DFT results

When the (010) surface of Ag5Al in Cmmm (6.0 Å film) is calculated with DFT-PBEsol, the D(E) averaged from about 0.2 eV below to about 0.2 eV above E$_F$ is 0.364 states/eV per atom.
We ran DFT (r2SCAN) on the (100) surface of Rb3O4F in I4/mmm (10.1 Å film) and found that its D(E) averaged from about 0.2 eV below to about 0.2 eV above E$_F$ is 1.568 states/eV per atom.
When Pd$_7$MgSb$_2$As$_2$(001) surface in C2/m (t$_{film}$ = 15.0 Å) is calculated with hybrid DFT (HSE06), the D(E) averaged from about 0.2 eV below to about 0.2 eV above E$_F$ is 0.416 states/eV per atom.
We ran SOGGA on Ag$_3$CaSr$_2$(11$\bar{2}$0) surface in P$\bar{3}$m1 (t$_{film}$ = 8.0 Å) and found that its D(E) averaged from about 0.2 eV below to about 0.2 eV above E$_F$ is 0.736 states/eV per atom.
We ran DFT-PBEsol on Ni$_3$Co$_3$Ru(11$\bar{2}$0) surface in R3m (t$_{film}$ = 6.3 Å) and found that its D(E) averaged from about 0.2 eV below to about 0.2 eV above E$_F$ is 1.440 states/eV per atom, its degree of spin polarisation around E$_F$ is -55.76 % and its maximum local spin moment is 1.901 Bohr magnetons.
When a (110) slab of AlCu$_4$ (thickness ≈ 12 Å, indexed as {210} in the underlying cubic cell, Ir substituted for the outermost Cu) is calculated with HISS, the D(E) averaged from about 0.2 eV below to about 0.2 eV above E$_F$ is 0.328 states/eV per atom.
When the (001) surface of Pd2Te in I4/mmm (8.2 Å film) is calculated with vdW-DF3-opt2, the D(E) averaged from about 0.2 eV below to about 0.2 eV above E$_F$ is 0.578 states/eV per atom.
When PtIrMg$_4$Si$_2$(11$\bar{2}$0) surface in P$\bar{6}$m2 (t$_{film}$ = 10.5 Å) is calculated with DFT (r2SCAN), the D(E) averaged from about 0.2 eV below to about 0.2 eV above E$_F$ is 0.265 states/eV per atom.
We ran hybrid DFT (HSE06) on Co$_3$Fe$_5$(100) surface in I4/mmm (t$_{film}$ = 5.9 Å) and found that its D(E) averaged from about 0.2 eV below to about 0.2 eV above E$_F$ is 0.265 states/eV per atom, its degree of spin polarisation around E$_F$ is -25.92 % and its maximum local spin moment is 3.292 Bohr magnetons.
When Sc$_6$SiS$_5$(010) surface in C2/m (t$_{film}$ = 16.5 Å) is calculated with EV93, the D(E) averaged from about 0.2 eV below to about 0.2 eV above E$_F$ is 0.516 states/eV per atom.
When ZnAg$_4$Ca$_5$(101) surface in P4/mmm (t$_{film}$ = 10.7 Å) is calculated with hybrid DFT (HSE06), the D(E) averaged from about 0.2 eV below to about 0.2 eV above E$_F$ is 0.523 states/eV per atom.
When LaScIn in P4/nmm is calculated with DFT (LDA), the D(E) averaged from about 0.2 eV below to about 0.2 eV above E$_F$ is 1.587 states/eV per atom.
When CuAl3 in R-3m is calculated with optB86b-vdW, the D(E) averaged from about 0.2 eV below to about 0.2 eV above E$_F$ is 0.365 states/eV per atom.
We ran DFT-PBEsol on La$_2$Mg$_2$Sb$_2$N(100) surface in I4/mmm (t$_{film}$ = 9.1 Å) and found that its D(E) averaged from about 0.2 eV below to about 0.2 eV above E$_F$ is 0.453 states/eV per atom.
When Sn$_6$Au$_3$Pd(11$\bar{2}$0) surface in P3m1 (t$_{film}$ = 6.8 Å) is calculated with DFT (r2SCAN), the D(E) averaged from about 0.2 eV below to about 0.2 eV above E$_F$ is 0.391 states/eV per atom.
We ran r2SCAN+D3(BJ)-ATM on NbSiC$_2$(100) surface in Pmn2$_1$ (t$_{film}$ = 9.5 Å) and found that its D(E) averaged from about 0.2 eV below to about 0.2 eV above E$_F$ is 0.265 states/eV per atom.
We ran DFT (r2SCAN) on Sc$_3$SiSe$_2$(010) surface in C2/c (t$_{film}$ = 5.7 Å) and found that its D(E) averaged from about 0.2 eV below to about 0.2 eV above E$_F$ is 0.551 states/eV per atom.
When the (10-11) surface of PdAu2 in R-3m (3.7 Å film) is calculated with r2SCAN+SOC, the D(E) averaged from about 0.2 eV below to about 0.2 eV above E$_F$ is 0.641 states/eV per atom.
When Mo$_3$Ta$_2$(101) surface in P4/mmm (t$_{film}$ = 12.5 Å) is calculated with optB88-vdW, the D(E) averaged from about 0.2 eV below to about 0.2 eV above E$_F$ is 0.827 states/eV per atom.
When the (001) surface of W2Mo in Cmcm (4.5 Å film) is calculated with DFT-PBEsol (remark: doubtful), the D(E) averaged from about 0.2 eV below to about 0.2 eV above E$_F$ is 0.947 states/eV per atom.
We ran DFT (LDA) on Ti$_2$ZrHfN$_4$(110) surface in P4mm (t$_{film}$ = 11.0 Å) and found that its D(E) averaged from about 0.2 eV below to about 0.2 eV above E$_F$ is 0.380 states/eV per atom.
When a (001) film of BaNiGe (about 8 Å thick (on the ordered crystal's own axes), with Si for the outermost Ge) is calculated with DFT-PBEsol, the D(E) averaged from about 0.2 eV below to about 0.2 eV above E$_F$ is 0.840 states/eV per atom.
When AlGaTi$_4$N$_2$(11$\bar{2}$0) surface in P$\bar{6}$m2 (t$_{film}$ = 7.4 Å) is calculated with DFT (LDA), the D(E) averaged from about 0.2 eV below to about 0.2 eV above E$_F$ is 0.626 states/eV per atom.
When AgSr$_2$(101) surface in I4/mcm (t$_{film}$ = 15.8 Å) is calculated with DFT-PBEsol (remark: doubtful), the D(E) averaged from about 0.2 eV below to about 0.2 eV above E$_F$ is 0.771 states/eV per atom.
We ran DFT (r2SCAN) on InCoTiHf(110) surface in P4mm (t$_{film}$ = 8.4 Å) (remark: doubtful) and found that its D(E) averaged from about 0.2 eV below to about 0.2 eV above E$_F$ is 0.697 states/eV per atom, its degree of spin polarisation around E$_F$ is -0.45 % and its maximum local spin moment is 1.161 Bohr magnetons.
We ran HSE12s on GaCoZr$_4$(101) surface in P4/mcc (t$_{film}$ = 8.3 Å) and found that its D(E) averaged from about 0.2 eV below to about 0.2 eV above E$_F$ is 0.906 states/eV per atom.
We ran DFT (r2SCAN) on the (0001) surface of Ni2AgIn2 in P-3m1 (10.4 Å film) and found that its D(E) averaged from about 0.2 eV below to about 0.2 eV above E$_F$ is 0.575 states/eV per atom.
We ran hybrid DFT (HSE06) on ZnPt$_5$(101) surface in P4/mmm (t$_{film}$ = 10.7 Å) (remark: doubtful) and found that its D(E) averaged from about 0.2 eV below to about 0.2 eV above E$_F$ is 0.688 states/eV per atom.
We ran hybrid DFT (HSE06) on NiPtCo$_4$(11$\bar{2}$0) surface in P6/mmm (t$_{film}$ = 6.0 Å) (remark: doubtful: the cells may be in different spin or electronic states, so their differences needn't come from the stated change) and found that its D(E) averaged from about 0.2 eV below to about 0.2 eV above E$_F$ is 0.291 states/eV per atom, its degree of spin polarisation around E$_F$ is -17.39 % and its maximum local spin moment is 2.290 Bohr magnetons.
We ran optB86b-vdW on SnCuPd in I4/mmm and found that its D(E) averaged from about 0.2 eV below to about 0.2 eV above E$_F$ is 0.366 states/eV per atom.
When CuGePS(11$\bar{2}$0) surface in R3m (t$_{film}$ = 5.6 Å) is calculated with SOGGA, the D(E) averaged from about 0.2 eV below to about 0.2 eV above E$_F$ is 0.369 states/eV per atom.
We ran DFT (r2SCAN) on a (100) slab of AuPdSrAs$_2$ (~9 Å thick, indexed on the ordered crystal's axes, outermost Au replaced by Cd) and found that its D(E) averaged from about 0.2 eV below to about 0.2 eV above E$_F$ is 0.368 states/eV per atom.